Computed values

With HSE12, we obtain for LuSn2(001) in Cmcm, #63 (film thickness 10.6 Å) a theoretical band gap of 0.00 eV. With PBEsol, we obtain for the V_Cu^0 defect in Cs2RbK2CuSb2 in R-3m, #166 (32-site supercell) a theoretical widest gap near the Fermi level of 0.820 eV and a theoretical gap between filled and empty levels of 0.030 eV. Calculations on RbScTe2 in R-3m, #166 with HSE06 yield a lattice constant a of 4.323 Å, a lattice constant c of 25.34 Å, a density of 4.684 g/cm³, a mean distance to the nearest neighbour of 3.128 Å and a shortest distance between two atoms of 2.963 Å. Calculations on an ultrathin sheet of HBiSe2O6 with HISS yield a theoretical widest gap near the Fermi level of 5.820 eV and a theoretical gap between filled and empty levels of 5.820 eV. With r2SCAN+rVV10, we obtain for Ni10SnSiSe4 in Cmmm, #65 an energy of formation of -0.34 eV/atom. Calculations on RuPt2Au(11-20) in R-3m, #166 (film thickness 4.1 Å) with PBEsol yield a work function of 5.28 eV. With PBEsol, we obtain for the (100) surface of ScZrS in P4/nmm (9.0 Å film) a work function of 3.32 eV. With rev-vdW-DF2, we obtain for Zn5HgSe6 in P1, #1 (remark: doubtful) a hole mass (harmonic mean over directions) of 0.449 m_e. With MACE-MPA-0 (machine-learned potential), we obtain for Np2Rh2In(100) in P4/mbm, #127 (film thickness 11.2 Å) a surface energy of 1.31 J/m2. Calculations on the (10-10) surface of CsVI3 in P63/mmc (13.8 Å film) with r2SCAN+D3(BJ)-ATM (remark: not the ground state) yield a largest spin moment on one atom of 2.783 μB. With SOGGA, we obtain for the (010) surface of Y3RhPd2InSn2 in Amm2 (13.3 Å film) (remark: doubtful) a density of states within about 0.2 eV of the Fermi level of 0.482 states/eV per atom. With r2SCAN, we obtain for Y4RuIr2 in R-3m, #166 a theoretical band gap of 0.00 eV. Calculations on BaSrMgAs2 in Cmc21 with PBEsol (remark: without LO-TO splitting) yield a top optical phonon of 271 cm-1. With PBEsol, we obtain for the V_P^0 defect (next to 1 Ga and 3 In) in In5GaP6 in C222, #21 (24-atom cell, μ_i = μ_i(pure element)) a defect formation energy of 2.44 eV. Calculations on TlMo2O2Cl7 in P-1, #2 with PBEsol yield a lattice constant a of 6.955 Å, a lattice constant b of 9.230 Å and a lattice constant c of 9.958 Å. With HSE06, we obtain for Pd6NiIn5(001) in Immm, #71 (film thickness 6.5 Å) (remark: doubtful) a work function of 4.23 eV.